Calculated properties

Compound & Space group & System & Theory & Result \\
\hline
HfZrNiS$_4$ & #8 & ε$_{biax}$ = +2% in the (001) plane, all other strains zero & DFT-PBEsol & energy difference ΔE with respect to the unstrained lattice 8.841 meV/atom; average in-plane stress (σ$_{xx}$ + σ$_{yy}$)/2 (tensile > 0) 3.665 GPa \\
BaRaTe$_6$ & #81 & - & DFT-PBEsol & Voigt–Reuss–Hill shear modulus 21.19 GPa; polycrystalline Young's modulus (Hill) 52.48 GPa; highest Gamma-point phonon wavenumber of the calculated cell 145.5 cm-1; energy of mixing ΔE$_{mix}$ (reference states: RaTe$_3$ and BaTe$_3$, both in space group P$\bar{4}$21m) 0.296 meV/atom; Poisson's ratio (Voigt–Reuss–Hill average) 0.238; longitudinal sound speed in the polycrystalline material 2.981 km/s \\